Computed values

Ba2Mg(BO3)2 [R-3m] / GGA-PBE / mass density 4.90 g/cm3 / E_compound − E_competing phases -8 meV per atom / E_coh per atom 6.08 eV per atom
LiAl5P4Te2 [No. 26] / r²SCAN / mass density 3.11 g/cm3 / E_coh per atom 3.87 eV per atom